When an O atom (bonded to 3 In; 2.35 Å from the defect) at interstitial H (charge -1; as a hydroxyl; nearest metals Zn at 2.3 Å, Zn at 2.5 Å, In at 2.7 Å, In at 2.9 Å and In at 2.9 Å) in amorphous In-Zn-O with In:Zn = 2:1 is calculated with HSE06 on r2SCAN geometries (remark: such values missed their lab check; a learned potential made the glass; it may ionize in a larger cell; metals trap two of the electrons, and in HSE06 such forms are almost never as stable as charge +1; includes a lasting rearrangement of the glass), the ¹⁷O quadrupolar coupling constant C_Q is 3.43 MHz.
When an isolated W adatom on a freestanding 2H-phase WSe$_{2}$ monolayer biaxially stretched by 2% is calculated with dielectric-dependent range-separated hybrid r2SCAN, the thermodynamically stable charge state with the Fermi level at mid-gap is 0.00 e, the highest stable charge state is 1 e and the smallest stable q (signed) is -1 e.
We ran rev-vdW-DF2 on the reaction between adsorbed cyclo[C(C(C)(CH$_{3}$))CCHC(CH$_{3}$)(O)CHCH] and adsorbed O that yields adsorbed cyclo[C(C(C)(CH$_{2}$))CCHC(CH$_{3}$)(O)CHCH] and OH on Ru(10$\bar{1}$1) (remark: not checked against measurements) and found that its Δ$_{r}$E for separately adsorbed species is 0.37 eV.
When a superlattice built from repeated rutile TiO$_{2}$/HfO$_{2}$ (110) bilayers (1/3 cation-plane stacking, zero stress, Pm symmetry, ideal rutile axes a ≤ b) is calculated with DFT-LDA (remark: not checked against measurements; undoped rutile TiO2 comes out much too soft), the average Ti polar off-centering along a is 0.134 angstrom, the mean polar off-centring of titanium along the b axis is 0.134 angstrom and the site-averaged Ti polar displacement δ$_{c}$ is 0.063 angstrom.